DFT results

We ran HSE06 on silver difluoride (AgF2) in P2_1/c, No. 14 and found that its lowest optical phonon at the zone centre (negative if imaginary) is -385.4 cm⁻¹.
We ran r2SCAN+D3(BJ) on TiSe3 in P21/m and found that its calculated band gap is 0.18 eV.